Simulation summary

r2SCAN meta-GGA run on Lu2Ni9Al (space group Cmmm), (001) surface finished: E_surf = 2.16 J/m2
r²SCAN+U run on Cu1 Mg1 O6 V2 (space group P2_1/c, no. 14) finished: E_form = -2.29 eV/atom
r2SCAN meta-GGA run on Ga1 Sr1 Te4 Y1 (space group C2/m, no. 12) finished: average volume per atom = 36.1 Å^3/atom
r²SCAN+rVV10 run on PO2 (space group Pnma) finished: crystal density = 2.92 g cm⁻³, energy of cohesion = 5.09 eV/atom [experiment: P2O4 (phase not stated): density 2.54 g/cm³ (molecular formula P4O8)]
r2SCAN meta-GGA run on Hf2TaC2N (space group P3m1) finished: crystal density = 13.54 g cm⁻³, energy of cohesion = 7.98 eV/atom, electronic density of states at the Fermi level N(EF) = 0.26 per eV per atom
HSE06 hybrid DFT run on Ba2AgSb (space group Fm-3m) finished: computed minimum direct band gap = 0.90 eV
r2SCAN meta-GGA run on Fe2 Mg8 O11 (space group P-1, no. 2) finished: crystal density = 3.93 g cm⁻³, energy relative to competing phases = 54 meV/atom, energy of cohesion = 5.21 eV/atom
r2SCAN meta-GGA run on Fe3 Ni3 O8 (space group R-3m, no. 166) finished: E_form = -1.47 eV/atom
r2SCAN meta-GGA run on Ga2 Mg1 (space group Immm, no. 71), spin polarization neglected finished: crystal density = 4.93 g cm⁻³, energy of cohesion = 2.51 eV/atom, electronic density of states at the Fermi level N(EF) = 0.346 per eV per atom
r2SCAN meta-GGA run on Ba2 O4 Y1 (space group I4/mmm, no. 139) finished: average volume per atom = 18.4 Å^3/atom
r2SCAN meta-GGA run on Mo1 Ni3 Ti4 (space group Cmmm, no. 65) (remark: the magnetic order is undecided) finished: net spin moment = 0.00 Bohr magnetons per atom
r2SCAN meta-GGA run on Bi1 I1 Li2 O6 (space group R-3, no. 148) finished: E_form = -1.21 eV/atom
r2SCAN meta-GGA run on Dy2 Ge1 O6 Pd1 (space group P2_1/c, no. 14) (remark: 4f moments left out) finished: net spin moment = 0.00 Bohr magnetons per atom
r2SCAN meta-GGA run on Al1 As1 Cl1 Cu4 Li2 (space group P4/nmm, no. 129) finished: crystal density = 5.14 g cm⁻³, energy of cohesion = 3.62 eV/atom, electronic density of states at the Fermi level N(EF) = 0.179 per eV per atom
r2SCAN meta-GGA run on zirconium oxide (ZrO2) (space group C2/c, no. 15) finished: shear modulus of elasticity = 40 GPa, Young modulus = 108 GPa [experiment: ZrO2 (baddeleyite, P21/c): shear modulus 97 GPa; ZrO2 (phase not stated): Young's modulus 190 GPa (298 K)]
r2SCAN meta-GGA run on Ba3 La2 Sb4 (space group P6_3/mcm, no. 193) (remark: the magnetic order is undecided) finished: net spin moment = 0.08 Bohr magnetons per atom
r2SCAN meta-GGA run on C15 YNi2 finished: crystal density = 7.59 g cm⁻³, energy relative to competing phases = 5 meV/atom, energy of cohesion = 4.84 eV/atom, electronic density of states at the Fermi level N(EF) = 0.39 per eV per atom
r2SCAN meta-GGA run on Al2 Fe1 Rh3 Ti1 Zn1 (space group Pmm2, no. 25) finished: site magnetic moment (max.) = 2.20 μ_B, μ0M = 0.00 T, absolute DOS spin polarization at EF = 0.00 %, energy of the lowest non-ferromagnetic order relative to the ferromagnetic state = -43.7 meV per magnetic atom
derived from diffusion Monte Carlo on cohesion (with LDA's fixed nodes) and from the RPA on formation and cohesion (on r²SCAN's orbitals) run on B2 C5 Li1 N1 (space group Imm2, no. 44) finished: RPA underbinding in the cohesive energy = 0.43 eV/atom
r2SCAN meta-GGA run on Fe3 La2 Sn5 (space group P-1, no. 2) finished: crystal density = 7.28 g cm⁻³, energy relative to competing phases = 31 meV/atom, energy of cohesion = 4.23 eV/atom, electronic density of states at the Fermi level N(EF) = 0.50 per eV per atom
r2SCAN meta-GGA run on Ga2AlB3 (space group P-1) finished: average volume per atom = 12.7 Å^3/atom
r2SCAN meta-GGA run on Ca2 In1 Ru1 (space group R3m, no. 160) finished: crystal density = 4.62 g cm⁻³, energy relative to competing phases = 70 meV/atom, energy of cohesion = 3.50 eV/atom, electronic density of states at the Fermi level N(EF) = 0.99 per eV per atom
r2SCAN meta-GGA run on O6 Os2 Ru1 (space group P4_2/mnm, no. 136), (1 0 3) facet finished: workfunction = 5.07 eV
r2SCAN meta-GGA run on Ga7 Ge1 Ni8 (space group R3, no. 146), (2-1-16) facet, spin polarization neglected finished: E_surf = 1.60 J/m2